Simulation summary

CaTl$_{2}$HgF$_{6}$ [P1], neutral Tl vacancy (VTl) (6-fold site), supercell size: 30 atoms
functional: GGA-PBEsol
net spin moment of the cell: 1 μB
largest spin moment on one atom: 0.319 μB

AgBC$_{4}$N$_{4}$ [P$\bar{4}$3m], Re on the Ag site (ReAg), site fraction 1/4
functional: AM05
net spin moment of the cell: 1.999 μB
largest spin moment on one atom: 0.897 μB

ordered Mg$_{0.5}$Zn$_{1.5}$SiO$_{4}$ [Imm2], Au on the Mg site (AuMg), site fraction 1/4
functional: GGA-PBEsol
net spin moment of the cell: 1 μB
largest spin moment on one atom: 0.245 μB

Cs$_{2}$KMoF$_{6}$ [Fm$\bar{3}$m], Ra on the Cs site (RaCs), site fraction 1/6
functional: GGA-PBEsol
remark: doubtful: the cell isn't fully relaxed
net spin moment of the cell: 8 μB
largest spin moment on one atom: 1.866 μB